According to PBEsol on r²SCAN geometries, an O vacancy (4.0 Å into the orthorhombic Hf0.5Zr0.5O2 from the electrode's outer plane that the polarization points away from; nearest its centre are Zr at 2.1 Å, Hf at 2.2 Å and Hf at 2.3 Å) in a stack of TiN(111)/Hf₀.₅Zr₀.₅O₂ (orthorhombic)/TiN(111) + 5.6 O/nm² (remark: atoms' shifts narrowly missed their lab check; one small model of the interface; the oxide has a head-to-head domain wall) has an initial-state shift in the 3d binding energy of one zirconium atom caused by the defect centered 2.1 Å away of -0.36 eV, an initial-state shift in the 4f binding energy of one hafnium atom caused by the defect centered 2.2 Å away of -0.12 eV, an initial-state shift in the 4f binding energy of one hafnium atom caused by the defect centered 2.3 Å away of -0.25 eV, an initial-state shift in the 3d binding energy of one zirconium atom caused by the defect centered 2.4 Å away of -0.29 eV, an initial-state contribution to the defect-induced O 1s binding-energy shift ΔEB of an individual atom 2.5 Å from the defect center (algebraically lower of 2 distinct shifts at that distance) of 0.06 eV and a defect-induced O 1s XPS binding energy shift in the initial-state approximation for the one atom of the higher-valued of 2 types located 2.5 Å from the center of the defect of 0.12 eV.